{"compound": "dhcp Al", "space_group": "P63/mmc", "system": "started as P63/mmc", "method": "PET-MAD-S 1.6 (machine-learned potential)", "G_H [GPa]": 31.74, "Young's modulus E in the Hill approximation [GPa]": 84.79, "elastic constant C11 [GPa]": 139.1, "elastic constant C12 [GPa]": 72.27, "elastic constant C13 [GPa]": 54.10, "elastic constant C33 [GPa]": 137.2, "experimental value": "Al (Fm-3m): shear modulus 25 GPa (approximate); Al (fcc, Fm-3m): Young's modulus 70 GPa"}